When the (100) surface of SrAu2ZnSn [I-4m2] (11.0 Å film) is calculated with DFT-PBEsol, the E_surf is 0.84 J/m^2.

When the (10-10) Bi2SbTe surface [R-3m, No. 166] (4.0 Å thin film) is calculated with DFT-r2SCAN (remark: doubtful: it includes the strain energy of another functional's geometry), the E_surf is 0.35 J/m^2.

When the (110) MgTiAuAg surface [F-43m, No. 216] (9.1 Å thin film) is calculated with DFT-r2SCAN, the E_surf is 1.33 J/m^2.

We ran DFT-r2SCAN on the (010) IrCo2Cu2Al5 surface [C2/m, No. 12] (6.0 Å thin film) and found that its E_surf is 1.85 J/m^2.

We ran PET-OMat-S (machine-learned potential) on the (10-10) LaNi2Ga surface [P63/mmc, No. 194] (3.6 Å thin film) and found that its E_surf is 1.35 J/m^2.

When the (11-20) Hf4AlC2Se surface [P-6m2, No. 187] (8.3 Å thin film) is calculated with HISS (remark: doubtful: it includes the strain energy of another functional's geometry), the E_surf is 2.38 J/m^2.

When the (010) ordered Sc0.2In0.8N surface [Cm, No. 8] (7.0 Å thin film) is calculated with DFT-HSE06, the E_surf is 1.49 J/m^2.

When the (100) La3Ir surface [Pnma, No. 62] (7.3 Å thin film) is calculated with DFT-HSE06 (remark: doubtful: it includes the strain energy of another functional's geometry), the E_surf is 0.90 J/m^2.